DFT results

Compound & Symmetry & Theory & Log moment slope with log volume & Hydrostatic bulk modulus [GPa] \\
\hline
hexagonal Co$_3$InGe$_2$ & P6/mmm & r²SCAN & 3.49 & 133 \\
orthorhombic CoIn$_2$TeO$_8$ & Cmmm & r2SCAN+U & 1.28 & 158 \\
tetragonal Zr$_2$Ag$_3$ & P4/nmm & r²SCAN & 0.87 & 118 \\
orthorhombic La$_3$Zn$_3$Si & Imm2 & r²SCAN & 0.63 & 53.3 \\
monoclinic CuMn$_3$(PO$_4$)$_4$ & Pm & r2SCAN+U & 0.25 & 64.5 \\
tetragonal TiPt$_5$P & P4/mmm & r²SCAN & 1.18 & 239 \\
monoclinic NiPd & C2/m & r²SCAN & 0.29 & 188 \\
rhombohedral Hf$_2$Co$_3$Ni & R$\bar{3}$m & r²SCAN & 1.70 & 173 \\
cubic Co$_6$Sn$_2$B & Fm$\bar{3}$m & r²SCAN & 3.39 & 169 \\
tetragonal Ti$_{10}$CoSnSb$_4$ & I422 & r²SCAN & 2.05 & 124 \\
Mg3FeO6 & R-3 & r2SCAN+U & 0.27 & 141 \\
monoclinic Sr$_2$YZrO$_6$ & P2$_1$/c & r²SCAN & 0.32 & 127 \\